{"formula": "Ba5Ga2", "sg": "Ibam, no. 72", "xc": "DFT (r2SCAN)", "volume magnetization μ0M [T]": 0.001, "degree of spin polarisation at the Fermi energy [%]": 81}
{"formula": "Ca2Fe(BO3)2", "sg": "P-1, no. 2", "xc": "r2SCAN+U", "electric field gradient Vzz at Ca [×10²¹ V/m²]": 1.21, "(Vxx − Vyy)/Vzz at the Ca site": 0.18, "absolute value of the nuclear quadrupole coupling constant of calcium [MHz]": 1.19, "highest-frequency Ca NQR line [MHz]": 0.255, "electric field gradient Vzz at Fe [×10²¹ V/m²]": 16.1, "(Vxx − Vyy)/Vzz at the Fe site": 0.09}
{"formula": "HfRu5Al4", "sg": "P4/mmm, no. 123", "xc": "DFT (r2SCAN)", "unscreened Drude plasma energy [eV]": 5.79, "minimum Drude plasma frequency over polarization directions [eV]": 4.37, "lowest bulk plasmon energy [eV]": 22.78, "total solar absorptance of an opaque surface [%]": 41, "visible light transmittance of a 10 nm film [%]": 40, "spectral width of the indefinite-permittivity range [eV]": 0.00}
{"formula": "LaCu2Ag", "sg": "Cmcm", "xc": "DFT (r2SCAN)", "enthalpy of formation [eV per atom]": -0.17}